DFT results

r2SCAN+U+rVV10 predicts that MnNbBr4 [P63mc] has a net magnetic moment of 0.00 μB per atom.
r2SCAN+U predicts that Hg₂MnUO₆ [P2₁/c] has a density of 9.87 g/cm³ and an energy above competing phases of 83 meV/atom.
DFT (r2SCAN) predicts that β-AgI [P6₃mc] has a formation energy of -0.31 eV per atom. Experimentally, it has a formation enthalpy of -14.9 kcal/mol (hexagonal).
DFT (r2SCAN) gives Fe₃Ni₄As₄ [P4mm] a volume of 13.8 Å³ per atom.